{"formula": "w-aluminum nitride", "case": "strontium at the aluminum position, spin-3/2 center with charge +2, near-Cs symmetry", "xc": "HSE06", "remark": "the ground state is unsure", "spin population summed over all Al atoms [electrons]": -0.01, "spin population summed over all N atoms [electrons]": 2.86, "spin population summed over all Sr atoms [electrons]": 0.15}
{"formula": "corundum (alumina)", "case": "platinum at the aluminum position, -2 charge state, S = 1/2, symmetry close to C1", "xc": "HSE06", "remark": "this charge is never the stable one", "spin population summed over all Al atoms [electrons]": 0.02, "spin population summed over all O atoms [electrons]": 0.26, "spin population summed over all Pt atoms [electrons]": 0.72}
{"formula": "diamond (carbon)", "case": "substitutional tin dopant adjacent to a substitutional aluminum dopant, spin-1/2 center with charge 0, near-Cs symmetry", "xc": "HSE06", "spin population summed over all Al atoms [electrons]": 0.02, "spin population summed over all C atoms [electrons]": 0.96, "spin population summed over all Sn atoms [electrons]": 0.02}
{"formula": "alpha-quartz silica", "sg": "P3₂21, trigonal", "case": "sulfur at the oxygen position adjacent to aluminum at the silicon position, +2 charge state, S = 1/2, symmetry close to C1", "xc": "r2SCAN on HSE06 geometries", "spin population summed over all Al atoms [electrons]": 0.00, "spin population summed over all O atoms [electrons]": 0.29, "spin population summed over all S atoms [electrons]": 0.71, "spin population summed over all Si atoms [electrons]": 0.00}
{"formula": "ordered Hf₀.₅Zr₀.₅O₂", "sg": "Pc, monoclinic", "case": "oxygen monovacancy adjacent to aluminum at the zirconium position, polar orthorhombic phase, alternating Hf/Zr (001) layers, charge state 0, S = 1/2, O site coordinated by 2 Hf and 2 Zr (average distance 2.19 Å), approximately C1 symmetry", "xc": "r2SCAN on HSE06 geometries", "spin population summed over all Al atoms [electrons]": 0.00, "spin population summed over all Hf atoms [electrons]": 0.32, "spin population summed over all O atoms [electrons]": 0.31, "spin population summed over all Zr atoms [electrons]": 0.37}
{"formula": "alpha-quartz germanium dioxide", "case": "yttrium at the germanium position adjacent to aluminum at the germanium position, -1 charge state, S = 1/2, symmetry close to C1", "xc": "PBEsol on HSE06 geometries", "spin population summed over all Al atoms [electrons]": -0.01, "spin population summed over all Ge atoms [electrons]": 0.00, "spin population summed over all O atoms [electrons]": 1.01, "spin population summed over all Y atoms [electrons]": 0.00}